Simulation summary

Ga<sub>5</sub>PdSc (P4/mmm, tetragonal) by HISS -> wavenumber of the lowest-lying optical phonon at the Brillouin zone centre (negative if imaginary) 93.62 cm^-1
Ba<sub>2</sub>MnO<sub>6</sub>Te (Fm-3m, cubic), +1.5% biaxial strain in the (001) plane, other dimensions held by r2SCAN (remark: not the ground state; doubtful: two programs disagree under PBEsol) -> strain energy E<sub>s</sub> 5.361 meV/atom
CaCdF4 (I41/amd) by PBEsol+D3(BJ) -> formation energy -3.09 eV/atom
Ba<sub>2</sub>O<sub>7</sub>Sb<sub>2</sub> (Imma, orthorhombic) by r2SCAN -> mean atomic volume 14.8 Å³ per atom